First-principles data

| compound | case | method | remark | result |
|---|---|---|---|---|
| unsupported (111) nanosheet comprising 5 cationic layers of orthorhombic Pca21-HfO₂ | bulk P ∥ c, 1×2 cell, 1 × [F⁻(ads) on the +P face, substitutional F_O on the −P face] per 90 Å² cell | r²SCAN+rVV10 | not checked against measurements | polar displacement ratio u_mid/u_bulk (mid-film component along u_bulk) 90 %; mid-film cation–anion polar displacement (in-plane magnitude) 0.227 Å; relative cation–anion displacement at the centre of the film (positive for cations shifted towards the positive surface) 0.125 Å |
| unsupported (111) nanosheet comprising 5 cationic layers of orthorhombic Pca21-ZrO₂ | top and bottom surfaces each with 2 adsorbed H₂O per 46 Å² cell, polar direction c | r²SCAN+rVV10 | not checked against measurements; it may have no barrier to the lower form; only metastable | polar displacement ratio u_mid/u_bulk (mid-film component along u_bulk) 66 %; mid-film cation–anion polar displacement (in-plane magnitude) 0.194 Å; relative cation–anion displacement at the centre of the film (positive for cations shifted towards the positive surface) 0.058 Å |
| a free-standing (110) film of 8 cation layers cut from polar orthorhombic (Pca21) Hf0.5Zr0.5O2 | polar axis c, Hf and Zr in alternate planes, with 4 H2O taken up on each face per 37 Å² cell | r²SCAN+rVV10 | not checked against measurements | polar displacement ratio u_mid/u_bulk (mid-film component along u_bulk) 95 %; mid-film cation–anion polar displacement (in-plane magnitude) 0.274 Å; size of the out-of-plane polar shift between the cation and anion sublattices in the middle of the film 0.000 Å |